{"formula": "bare (0001) β-Si3N4", "case": "surface N atom (bonded to 2 Si, and to Ti of the adsorbate; 0.3 Å below the adsorbate-free surface's top heavy atom; N-Si 1.70 to 1.75 Å, N-adsorbate Ti 2.13 Å; one of 2 alike) beside reacted Ti(NMe2)4 (split into C6H18N3Ti (on N and Si) and C2H6N (on Si)), coverage 0.67 per nm²", "xc": "PBEsol ΔSCF on r²SCAN+rVV10 geometries", "remark": "its lab check passed, but had no case like this; the surface is metastable, as it has a lower form; other products may be lower", "EB(N 1s) (adsorbate-free surface E_vac = 0, calibrated to one experimental line) [eV]": 402.32, "N 1s relative binding energy (substrate line set to zero) [eV]": -0.49}
{"formula": "wurtzite GaN", "sg": "P63mc", "case": "Be on Ga's site, charge 0, spin 1/2, about C3v symmetry, nucleus: N with 1 Be at 1.71 Å and 3 Ga at 1.95 to 1.97 Å, 3.31 Å from the atom with the most spin, mean of 3 alike", "xc": "HSE06", "Np↑ − Np↓ in the atom's PAW sphere [electrons]": 0.014}
{"formula": "rupture of the Si–O linkage of Si(OSiH3)(OH)F-OSiH3 (a molecular model of SiO2) on attack by HF together with H3PO4 in water", "case": "3 further explicit waters, etchant at 1 mol/L, its parts already together, associative path", "xc": "ωB97M-V/C-PCM//B3LYP-D4", "remark": "this method missed its lab check", "ΔG‡(25 °C, largest rise from reactants or any earlier minimum) [kJ/mol]": 47.5, "log10 of the pseudo-first-order Eyring rate constant per bond in s⁻¹ at 25 °C and 1 mol/L preassociated etchant": 4.5}
{"formula": "amorphous oxide with a metal composition of In:Ga:Zn = 3:2:1", "case": "In atom (bonded to 5 O; to 6 O without the defect; 2.42 Å from the defect) at an O vacancy (charge +2; the missing O was bonded to 2 In and 1 Ga; nearest metals Ga at 2.1 Å, In at 2.4 Å, In at 2.4 Å, In at 3.5 Å and Ga at 3.7 Å)", "xc": "LAK on r²SCAN geometries", "remark": "such values missed their lab check, which had only other elements; a learned potential made the glass", "C_Q(¹¹⁵In) [MHz]": 271}
{"formula": "homogeneous gas-phase protolytic reaction between BBr3 and CH3SH producing BBr2SCH3 and HBr", "xc": "transition-state theory with Eckart tunneling on CCSD(T)//ωB97X-D3(BJ)", "remark": "the same calculation in ωB97M-V missed its lab check on rates; its basis overbinds saddles with such heavy atoms, so the barrier is probably too low", "base-10 logarithm of the limiting high-pressure rate constant k∞ in cm³ molecule⁻¹ s⁻¹ at 100 °C": -21.2, "base-10 logarithm of the limiting high-pressure rate constant k∞ in cm³ molecule⁻¹ s⁻¹ at 200 °C": -19.7, "base-10 logarithm of the limiting high-pressure rate constant k∞ in cm³ molecule⁻¹ s⁻¹ at 300 °C": -18.7, "base-10 logarithm of the limiting high-pressure rate constant k∞ in cm³ molecule⁻¹ s⁻¹ at 400 °C": -18.0}
{"formula": "hydroxylated wz-ZnO(10-10) surface bearing 3.0 terminal and 3.0 bridging OH plus 3.0 H2O per nm²", "case": "reaction O-H* + AlMe3 → O-AlMe2* + CH4 (first ligand exchange), 1.34 nm² cell", "xc": "r²SCAN+rVV10", "QTAIM (Bader) charge of the reacting H atom at the transition state [e]": 0.42, "QTAIM (Bader) charge of the reacting Al atom at the transition state [e]": 2.44, "QTAIM (Bader) charge of the reacting C atom at the transition state [e]": -0.62}
{"formula": "Re monomer on Ir(111)", "xc": "PBEsol", "remark": "the same calculation in r2SCAN+rVV10 missed its lab check on barriers", "lowest hopping diffusion barrier [eV]": 0.736}
{"formula": "α-cristobalite SiO2(101) with 4.9 single silanols per nm²", "case": "band of the O-H stretch of OH bonded to Hf and Si (one mode per cell) at the reacting site after the step O-Hf(OMe)3* → O-HfH(OMe)2* + H2C=O (earlier: Hf(OMe)4 monomer binds at O-H and loses OMe as MeOH), 1.6 nm² cell", "xc": "rev-vdW-DF2", "remark": "not checked against measurements; the product may have lower forms", "out-of-plane IR intensity per cell [km/mol]": 5.6}
{"formula": "OCCHCO* fragmentation step giving CHCO* + CO* on an Rh(100) slab", "xc": "harmonic transition-state theory on optB88-vdW//rev-vdW-DF2", "remark": "the same calculation in rev-vdW-DF2 missed its lab check on barriers", "log10 of the rate constant of the forward reaction in s⁻¹ at 200 °C": 11.1, "log10 of the rate constant of the forward reaction in s⁻¹ at 300 °C": 11.6, "log10 of the rate constant of the forward reaction in s⁻¹ at 400 °C": 11.9, "common logarithm of the rate constant of the back reaction in s⁻¹ per site, at 300 °C and unit coverages": 1.2}
{"formula": "m-ZrO2(-111), clean surface", "case": "ligand transfer O* + PCl3 → O-PCl2* + Cl*, which hands Cl to a top Zr atom (originally bonded to 6 O), 1.33 nm² cell", "xc": "RPBE//r²SCAN+rVV10", "remark": "not checked against measurements; other bonds change too", "ΔE from the separated reactants to the product [eV]": -0.69}
{"formula": "silicon dangling bond with back bonds to two oxygen atoms and one silicon atom near the interface of SiO2 with Si0.75Ge0.25(110) strained to match the silicon lattice", "case": "1.4 Å into the amorphous SiO2 from interface 1, total charge 0, reaction: Si-H + HCl → Si-Cl + H2", "xc": "HISS", "remark": "one path at one site in one model; the products have a lower arrangement; not checked against measurements", "energy of the transition state relative to the final state [eV]": 1.74, "reaction energy (negative = exothermic) [eV]": -0.28}
{"formula": "amorphous indium gallium oxide with an atomic In:Ga ratio of 2:1", "case": "O atom (bonded to 2 In and 1 Ga; to 2 In and 2 Ga without the defect; 2.83 Å from the defect) at interstitial H (charge +1; as a hydroxyl; nearest metals In at 2.5 Å, In at 2.6 Å, In at 2.8 Å, Ga at 2.9 Å and In at 3.0 Å)", "xc": "r2SCAN", "remark": "such values missed their lab check; a learned potential made the glass; includes a lasting rearrangement of the glass", "NQCC C_Q for ¹⁷O [MHz]": 5.84, "quadrupolar asymmetry parameter ηQ": 0.24}
{"formula": "Al3Zr (zirconium trialuminide)", "sg": "I4/mmm", "case": "random distribution of Cl on the Zr sublattice, D023 structure, 5.8 per 100 lattice sites, or 23% of the Zr sites", "xc": "LDA on PBEsol geometries", "remark": "many defects may have changed form on relaxing", "electronic density of states at the Fermi energy, N(EF) [states/(eV atom)]": 0.29}
{"formula": "initially clean GaAs(110) after adsorption of 0.7 O atoms per nm²", "case": "removal of one surface atom as AsO(g), 1.35 nm² cell", "xc": "RPBE//r²SCAN+rVV10", "remark": "not checked against measurements; a rebuilt layer, which a real surface needn't reach; an upper bound", "lowest-energy removal cost among the sites examined, any ligands taken off the surface [eV]": 3.66}
{"formula": "AlAs:Se (F-43m, N_Se = 6.8×10²⁰ cm⁻³, 3.12% of As sites)", "case": "periodic array of neutral dopants, at the undoped r2SCAN lattice, no spin-orbit coupling", "xc": "r2SCAN", "remark": "not checked against measurements", "Fermi-surface band velocity as a fraction of the undoped band's, corrected for folding by the dopant superlattice": 0.99, "Bloch character of the unfolded band at the Fermi energy [%]": 93, "relative Se weight in the band's Fermi-surface states [%]": 3.4, "projected weight of the undoped band on the atom to be replaced, at the Fermi surface [%]": 1.3}
{"formula": "unpassivated (100) surface of germanium with p(2×2)-ordered asymmetric dimers", "case": "etch step COF2(g) → COF (on 1 Ge) + F (on 1 Ge) (COF2 breaking its C-F bond), 1.28 nm² cell", "xc": "r²SCAN+rVV10", "remark": "not checked against measurements; the adsorbed state is a chemically bound adduct; the path starts from an adduct", "initial-state adsorption energy Ead (negative for binding) [eV]": -0.57}